rhombohedral Ba$_5$PrCoHf$_5$O$_{18}$ in R3, (10$\bar{1}$1) surface, spin-unpolarized by r²SCAN+rVV10 => surface energy γ 1.48 J/m2
trigonal Cs$_2$Au$_3$Br in P$\bar{3}$m1, (10$\bar{1}$3) surface by r²SCAN+rVV10 (remark: perhaps lowered by a distortion) => surface energy γ 0.43 J/m2
monoclinic Ba$_9$La$_2$Ti$_{12}$O$_{36}$ in Cm, (010) surface by r2SCAN (remark: perhaps lowered by a distortion) => surface energy γ 1.34 J/m2
hexagonal KMgAsO$_4$ in P6$_3$, (21$\bar{3}$0) surface by r2SCAN (remark: perhaps lowered by a distortion) => surface energy γ 0.86 J/m2
Na2GaAlSn4 in P21, (301) surface by r2SCAN => surface energy γ 0.61 J/m2
Nb19Ge5 in P-3, (12-32) surface by r2SCAN => surface energy γ 2.18 J/m2
ScSbS3 in Pna21, (001) surface by r2SCAN (remark: may be polar) => surface energy γ 0.44 J/m2
trigonal yttrium oxysulfide, (0001) surface by r2SCAN => surface energy γ 1.07 J/m2
AlBO3 in P6322, (10-12) surface by r2SCAN => surface energy γ 0.93 J/m2
cubic cobalt mononitride in F$\bar{4}$3m, (111) surface by r2SCAN => surface energy γ 1.40 J/m2
rhombohedral Pb$_4$TeF$_6$ in R$\bar{3}$m, (11$\bar{2}$6) surface by r²SCAN+rVV10 => surface energy γ 0.37 J/m2
ZnAl2SnN4 in P-42m, (111) surface by r2SCAN (remark: may be polar) => surface energy γ 2.33 J/m2